Computed values

MoNiO4 [Cmcm]
functional: r²SCAN+U
formation energy: -1.73 eV atom⁻¹
experiment: MoNiO4 (C2/m): formation enthalpy -251.3 kcal/mol (298 K)

In5Ti2 [P4/mbm]
functional: r2SCAN
formation energy: -0.25 eV atom⁻¹

CrGa5Mn4Ag5Te15 [Cm]
functional: HSE06
formation energy: -0.47 eV atom⁻¹

In3SbTe2 [Immm]
functional: r2SCAN
formation energy: -0.32 eV atom⁻¹

Al2Fe3Gd [P6/mmm]
functional: r2SCAN
formation energy: -0.23 eV atom⁻¹

Ga2GeSe [Pna2_1]
functional: HSE06
formation energy: -0.34 eV atom⁻¹

Be4PdB [R3m]
functional: r2SCAN
formation energy: -0.16 eV atom⁻¹

chalcopyrite GaAgS2
functional: r2SCAN
formation energy: -0.63 eV atom⁻¹
experiment: formation enthalpy -302.8 kJ/mol (298 K, EMF)

ZnMgSiO4 [Pnma]
functional: r2SCAN
formation energy: -2.65 eV atom⁻¹

LaCaH3F2 [P-4m2]
functional: PBEsol
formation energy: -1.96 eV atom⁻¹

WZnN2 [R3m]
functional: r2SCAN
formation energy: -0.43 eV atom⁻¹

MgAs2Te4 [R-3m]
functional: vdW-DF-cx
formation energy: -0.23 eV atom⁻¹

cubic Hf3N4 [I-43d]
functional: r2SCAN
formation energy: -1.79 eV atom⁻¹

TiUPa [P-6m2]
functional: r2SCAN
formation energy: -0.02 eV atom⁻¹

Cu2SbTeSe2 [Imm2]
functional: r2SCAN
formation energy: -0.11 eV atom⁻¹

Nb3Ni2SbO12 [Cmm2]
functional: r²SCAN+U
formation energy: -2.36 eV atom⁻¹

Ga3O4 [C2/m]
functional: r2SCAN
formation energy: -1.97 eV atom⁻¹

Pd2CaLiNa [Pnma]
functional: r2SCAN
formation energy: -0.30 eV atom⁻¹

KAu2Tl [Pmma]
functional: r2SCAN
formation energy: -0.23 eV atom⁻¹

Y2BaS4 [Pnma]
functional: HSEsol
formation energy: -2.44 eV atom⁻¹

CuTlO [P4_1]
functional: HSE06
formation energy: -0.49 eV atom⁻¹

Al32O47 [P1]
functional: r2SCAN
formation energy: -3.25 eV atom⁻¹

Sc2Li2CO2 [R-3m]
functional: PBEsol
formation energy: -1.93 eV atom⁻¹

MoF4 [Fdd2]
functional: r²SCAN+U
formation energy: -2.67 eV atom⁻¹

Ta6AuLi5Cs12O24 [Cm]
functional: r²SCANh
formation energy: -2.43 eV atom⁻¹

RuOsAl4 [F222]
functional: HSE06
formation energy: -0.80 eV atom⁻¹

MnTe [P4/nmm]
functional: r²SCAN+rVV10
formation energy: -0.57 eV atom⁻¹
experiment: MnTe (P63/mmc): formation enthalpy -26.2 kcal/mol (298 K, vaporisation measurements)

Bi2CdO [P2/m]
functional: r2SCAN
formation energy: -0.55 eV atom⁻¹

Ta2Hf2CaSr2O12 [P1]
functional: r2SCAN
formation energy: -3.46 eV atom⁻¹

SiB4O8 [Pba2]
functional: r2SCAN
formation energy: -2.60 eV atom⁻¹

Re3CN [R-3m]
functional: r2SCAN
formation energy: -0.08 eV atom⁻¹

V3Nb5Ba2O11N [Amm2]
functional: r2SCAN
formation energy: -2.55 eV atom⁻¹